DFT results

| Compound | Case | Theory | Remark | Result |
|---|---|---|---|---|
| clean Ta(110) surface | surface Ta atom (bonded to 10 Ta, and to Cl of the adsorbate; 0.1 Å above the adsorbate-free surface's top heavy atom; one of 9 alike) beside the adsorbed product of the step WCl4* → WCl3* + Cl* (earlier: WCl5 dissociates at its bond to Cl), coverage 0.81 × 10¹⁴ cm⁻² | RPBE ΔSCF on r²SCAN+rVV10 geometries | its lab check passed, but had no case like this; the product may have lower forms | Ta 4f7/2 BE (vs. EF, one-point calibration to experiment) 22.01 eV; Ta 4f7/2 core-level shift with respect to the substrate line 0.44 eV |
| bare θ-TaN(0001), ending in Ta | surface Ta atom (bonded to H and 3 N, and to O and C of the adsorbate; level with the adsorbate-free surface's top heavy atom) beside reacted acetic acid (split into C2H3O (on Ta), O (on Ta) and H (on Ta)), coverage 1.12 × 10¹⁴ cm⁻² | RPBE ΔSCF on r²SCAN+rVV10 geometries | its lab check passed, but had no case like this; the surface is metastable, as it has a lower form; its calibration, in a metal, may not carry over; other products may be lower | Ta 4f7/2 BE (vs. EF, one-point calibration to experiment) 22.99 eV |